Computed values

Calculations on an isolated sheet of TaWS4 with PBE yield a wavenumber of the lowest-lying optical phonon at the Brillouin zone centre (negative if imaginary) of 115.5 1/cm. With PBE, we obtain for rhombohedral Al2O3 (alumina) [R3m] (+2.4% uniaxial strain parallel to [0001]) a wavenumber of the lowest-lying optical phonon at the Brillouin zone centre (negative if imaginary) of 188.1 1/cm, a ⟨ε_∞⟩ of 3.292, a mean long-wavelength refractive index of 1.814 and a birefringence (n_e − n_o) of -0.022. Measurements on unstrained Al2O3 (phase not stated) find a size of the birefringence of 0.008. Measurements on unstrained Al2O3 (sapphire, R-3c) find an electronic permittivity of 3.071 (single crystal, extrapolated from visible refractive index, refractive index dispersion) and a refractive index of 1.76 (birefringent). With PET-MAD-S 1.6+D3(BJ) (machine-learned potential), we obtain for orthorhombic K2NaGaAs2 [Ibam] a wavenumber of the lowest-lying optical phonon at the Brillouin zone centre (negative if imaginary) of 79.26 1/cm. With PET-MAD-S 1.6 (machine-learned potential), we obtain for trigonal PtCu2 [P-3m1] ((0001)-plane biaxial strain: +1%) a wavenumber of the lowest-lying optical phonon at the Brillouin zone centre (negative if imaginary) of 85.69 1/cm. With MACE-MPA-0+D3(BJ) (machine-learned potential), we obtain for trigonal ordered GaTe0.5Se0.5 [P-3m1] (-0.75% uniaxial strain parallel to [1-100]) a wavenumber of the lowest-lying optical phonon at the Brillouin zone centre (negative if imaginary) of 22.39 1/cm. With MACE-MPA-0 (machine-learned potential), we obtain for orthorhombic Mn2Zn2N [Cmmm] (remark: not the ground state) a wavenumber of the lowest-lying optical phonon at the Brillouin zone centre (negative if imaginary) of 85.33 1/cm. With PBEsol, we obtain for YGaAl2N4 [P-42m] (on the lattice of ScGaAl2N4) a wavenumber of the lowest-lying optical phonon at the Brillouin zone centre (negative if imaginary) of 166.6 1/cm. With PBE, we obtain for hexagonal TiAl (titanium aluminide) [P-6m2] ((11-20)-plane biaxial strain: +0.8%) a wavenumber of the lowest-lying optical phonon at the Brillouin zone centre (negative if imaginary) of 169.4 1/cm. Calculations on Cu2PbPAs [P4mm] with PET-OMat-S (machine-learned potential) yield a wavenumber of the lowest-lying optical phonon at the Brillouin zone centre (negative if imaginary) of 47.38 1/cm. With PBEsol, we obtain for rhombohedral InCu3O2 [R-3m] (at p = 5 GPa) a wavenumber of the lowest-lying optical phonon at the Brillouin zone centre (negative if imaginary) of 68.61 1/cm. With PBEsol, we obtain for an isolated sheet of GeSe (germanium selenide) (both in-plane lattice constants changed by -2%) a wavenumber of the lowest-lying optical phonon at the Brillouin zone centre (negative if imaginary) of 74.40 1/cm. Calculations on LiInO2 [I41/amd] (-2.4% biaxial strain in the (001) plane) with PET-MAD-S 1.6 (machine-learned potential) yield a wavenumber of the lowest-lying optical phonon at the Brillouin zone centre (negative if imaginary) of 141.2 1/cm. Calculations on cubic Cs2AgAlH6 [Fm-3m] with SevenNet-l3i5 (machine-learned potential) yield a wavenumber of the lowest-lying optical phonon at the Brillouin zone centre (negative if imaginary) of -91.41 1/cm. Calculations on cubic NbNiSi [F-43m] with PBEsol yield a wavenumber of the lowest-lying optical phonon at the Brillouin zone centre (negative if imaginary) of 262.5 1/cm. Calculations on rhombohedral BaSnNCl [R3m] with PET-MAD-S 1.6 (machine-learned potential) yield a wavenumber of the lowest-lying optical phonon at the Brillouin zone centre (negative if imaginary) of 55.59 1/cm. With PET-OMat-S (machine-learned potential), we obtain for tetragonal YAu4Al8 [I4/mmm] a wavenumber of the lowest-lying optical phonon at the Brillouin zone centre (negative if imaginary) of -28.79 1/cm.